Simulation summary

Crystal & Space group & Method & Result \\
\hline
Sc2NbCo2 & Immm, no. 71 & r2SCAN meta-GGA & quadrupole coupling size (Nb) 62.6 MHz; highest NQR line (Nb) 9.75 MHz; field gradient Vzz (Co) 0.64 ×10²¹ V/m²; field gradient's asymmetry (Co) 0.82; quadrupole coupling size (Co) 6.48 MHz; highest NQR line (Co) 1.29 MHz \\
RbCaScBr6 & P-31c, no. 163 & r2SCAN+rVV10 & quadrupole coupling size (Ca) 0.430 MHz; highest NQR line (Ca) 0.092 MHz; field gradient Vzz (Sc) -0.41 ×10²¹ V/m²; field gradient's asymmetry (Sc) 0.00; quadrupole coupling size (Sc) 2.19 MHz; highest NQR line (Sc) 0.468 MHz \\
Sr2Pt3GaSn4 & P-4m2, no. 115 & r2SCAN meta-GGA & quadrupole coupling size (Ga) 27.8 MHz; highest NQR line (Ga) 13.9 MHz \\
Na2U2HfS6 & C2/m, no. 12 & r2SCAN meta-GGA & quadrupole coupling size (Hf) 520 MHz; highest NQR line (Hf) 111 MHz \\
CeIrAlH2 & P63/mmc & r2SCAN meta-GGA & quadrupole coupling size (H) 0.071 MHz; highest NQR line (H) 0.053 MHz \\
TiMn2Pd8 & C2/m, no. 12 & r2SCAN meta-GGA & quadrupole coupling size (Mn) 10.2 MHz; highest NQR line (Mn) 2.72 MHz \\
C14 Nb2Ni3Si & - & r2SCAN meta-GGA & quadrupole coupling size (Ni) 3.56 MHz; highest NQR line (Ni) 1.83 MHz; field gradient Vzz (Si) -0.60 ×10²¹ V/m²; field gradient's asymmetry (Si) 0.00 \\
Ca4Rh2CuZn & P-6m2, no. 187 & r2SCAN+rVV10 & quadrupole coupling size (Zn) 22.7 MHz; highest NQR line (Zn) 6.80 MHz \\
CuC5O2N2H3Br & Pmc21, no. 26 & r2SCAN+rVV10 & quadrupole coupling size (O) 6.54 MHz; highest NQR line (O) 1.79 MHz; field gradient Vzz (N) -6.27 ×10²¹ V/m²; field gradient's asymmetry (N) 0.18; quadrupole coupling size (N) 3.10 MHz; highest NQR line (N) 2.47 MHz \\
SrCaBr4 & P2/m, no. 10 & r2SCAN+rVV10 & quadrupole coupling size (Ca) 1.14 MHz; highest NQR line (Ca) 0.243 MHz \\
Y6GeSb2Se3 & C2/m, no. 12 & r2SCAN+rVV10 & quadrupole coupling size (Sb) 28.1 MHz; highest NQR line (Sb) 8.34 MHz \\
BaAg2SnSe2S2 & C2, no. 5 & r2SCAN+rVV10 & quadrupole coupling size (S) 18.9 MHz; highest NQR line (S) 10.4 MHz \\
CsBa2PuO5 & Immm & r2SCAN+U & quadrupole coupling size (Ba) 52.3 MHz; highest NQR line (Ba) 26.9 MHz \\
AlAmTaO5 & C2/c & r2SCAN meta-GGA & quadrupole coupling size (Ta) 1416 MHz; highest NQR line (Ta) 292 MHz \\
SrIrGaAl3 & Pmma & r2SCAN meta-GGA & quadrupole coupling size (Ga) 5.03 MHz; highest NQR line (Ga) 2.65 MHz \\
CaPdAl & Imma & r2SCAN meta-GGA & quadrupole coupling size (Pd) 91.9 MHz; highest NQR line (Pd) 24.8 MHz; field gradient Vzz (Al) 0.45 ×10²¹ V/m²; field gradient's asymmetry (Al) 0.93; quadrupole coupling size (Al) 1.61 MHz; highest NQR line (Al) 0.431 MHz \\
SrCoNb2N4 & Cmcm & r2SCAN meta-GGA & quadrupole coupling size (Co) 34.1 MHz; highest NQR line (Co) 6.98 MHz; field gradient Vzz (Nb) -4.87 ×10²¹ V/m²; field gradient's asymmetry (Nb) 0.54; quadrupole coupling size (Nb) 37.7 MHz; highest NQR line (Nb) 6.13 MHz \\
Li3Zn2SbO6 & C2/m, no. 12 & r2SCAN meta-GGA & quadrupole coupling size (Sb) 22.5 MHz; highest NQR line (Sb) 6.16 MHz \\
LaCuGa2Si & Imm2, no. 44 & r2SCAN meta-GGA & quadrupole coupling size (Cu) 14.9 MHz; highest NQR line (Cu) 7.47 MHz; field gradient Vzz (Si) -2.66 ×10²¹ V/m²; field gradient's asymmetry (Si) 0.06 \\
MgGa2Sn2 & P4/mbm, no. 127 & r2SCAN meta-GGA & quadrupole coupling size (Ga) 15.0 MHz; highest NQR line (Ga) 8.00 MHz; field gradient Vzz (Sn) -3.24 ×10²¹ V/m²; field gradient's asymmetry (Sn) 0.38 \\
C7H11NO8Sr & P-1, no. 2 & r2SCAN+rVV10 & quadrupole coupling size (N) 4.21 MHz; highest NQR line (N) 3.40 MHz \\
Au2Ga2Bi & I4/mmm & r2SCAN meta-GGA & quadrupole coupling size (Bi) 242 MHz; highest NQR line (Bi) 40.3 MHz \\
HfTi2Rh & Immm, no. 71 & r2SCAN meta-GGA & quadrupole coupling size (Ti) 14.5 MHz; highest NQR line (Ti) 2.89 MHz; field gradient Vzz (Rh) 6.69 ×10²¹ V/m²; field gradient's asymmetry (Rh) 0.71 \\
V(SO4)2 & C2/m, no. 12 & r2SCAN+U+rVV10 & quadrupole coupling size (S) 9.29 MHz; highest NQR line (S) 4.71 MHz \\